Computed values

According to HSE06, Ba2ScBiO6 (Fm-3m, cubic) has a lattice constant a of 8.356 Å.

At the GGA-PBEsol level, Gd(Y) in MgY2Ag5 (I4/mmm, tetragonal) (1/8 substitution) shows a lattice constant a of 4.917 Å, a lattice constant c of 13.34 Å, a mean distance from the doped site to its 14 nearest neighbours of 3.245 Å and a change in volume per atom of 0.172 %.

According to r²SCAN, KLiZnTe2 (I-4m2, tetragonal) has a lattice constant a of 4.385 Å, a lattice constant c of 14.93 Å, a density of 4.241 g/cm³, a mean distance to the nearest neighbour of 2.928 Å and a shortest distance between two atoms of 2.721 Å.

According to HSE06, CuInW2O8 (P2, monoclinic) has a lattice constant a of 4.865 Å, a lattice constant b of 5.859 Å and a lattice constant c of 4.981 Å.

At the r²SCAN level, Ba2Sr8Mg (C2/m) shows a lattice constant a of 19.91 Å, a lattice constant b of 6.578 Å, a lattice constant c of 10.16 Å, a density of 2.790 g/cm³, a mean distance to the nearest neighbour of 3.931 Å and a β of the conventional cell of 116.5 °.

At the HSE06 level, Cs2InBiI6 (R-3, rhombohedral) shows a lattice constant a of 9.042 Å, a lattice constant c of 21.30 Å, a density of 4.463 g/cm³, a mean distance to the nearest neighbour of 3.284 Å and a shortest distance between two atoms of 3.082 Å.

According to r²SCAN, Zn(In) in TlSe-type In0.5Ga0.5Te (with 12.5% zinc) (remark: doubtful: the cell's symmetry or starting geometry may have kept it from a lower structure) has a lattice constant a of 8.440 Å, a lattice constant c of 6.802 Å, a mean distance from the doped site to its 10 nearest neighbours of 3.447 Å and a change in volume per atom of -2.086 %.

According to r²SCAN, In substituting for Si (site 2 of 5) in Ge6Si5C (Pmm2) (1 in 20) has a lattice constant a of 3.791 Å, a lattice constant b of 3.825 Å, a lattice constant c of 16.24 Å, a mean distance from the doped site to its 4 nearest neighbours of 2.527 Å and a change in volume per atom of 1.188 %.

At the rVV10 level, Sb(S) (site 4 of 4) in VSn3S4Te4 (P3m1, trigonal) (1/12 substitution) shows a lattice constant a of 3.847 Å, a lattice constant c of 25.92 Å, a mean distance from the doped site to its 3 nearest neighbours of 2.902 Å and a change in volume per atom of 2.422 %.

According to r²SCAN, MgRh2PdB (P2/m, monoclinic) has a lattice constant a of 4.083 Å, a lattice constant b of 4.082 Å and a lattice constant c of 4.125 Å.

At the r²SCAN level, Pb(Ti) (next to 3 C) in Ti4Ga2CN (P-3m1, trigonal) (1/16 substitution) shows a lattice constant a of 3.057 Å, a lattice constant c of 13.44 Å, a mean distance from the doped site to its 3 nearest neighbours of 2.521 Å and a change in volume per atom of 2.655 %.

At the GGA-PBEsol level, Se(S) (site 2 of 2) in MnCr2GeS6 (R3, rhombohedral) (1/18 substitution) shows a lattice constant a of 5.968 Å, a lattice constant c of 15.93 Å, a mean distance from the doped site to its 4 nearest neighbours of 2.454 Å and a change in volume per atom of 1.095 %.

At the r²SCAN level, CaCdO2 (P4/mmm, tetragonal) shows a lattice constant a of 4.281 Å, a lattice constant c of 3.166 Å, a density of 5.281 g/cm³, a mean distance to the nearest neighbour of 2.271 Å and a mean distance from Cd to its 4 nearest neighbours of 2.140 Å.

At the r²SCAN level, CaCo5Zn7 (C2, monoclinic) shows a lattice constant a of 9.841 Å, a lattice constant b of 8.630 Å and a lattice constant c of 4.883 Å.

According to r²SCAN, MgPtPdGe (F-43m) has a lattice constant a of 6.249 Å, a density of 10.85 g/cm³, a mean distance to the nearest neighbour of 2.706 Å and a shortest distance between two atoms of 2.706 Å.

At the r²SCAN level, Hf2ZrNi4Si4 (C2/m, monoclinic) shows a lattice constant a of 7.421 Å, a lattice constant b of 12.59 Å and a lattice constant c of 3.831 Å.